Computed values

In4AlP3Sb2 [Imm2]
functional: MS0
remark: doubtful: it includes the strain energy of another functional's geometry
formation energy: -0.21 eV per atom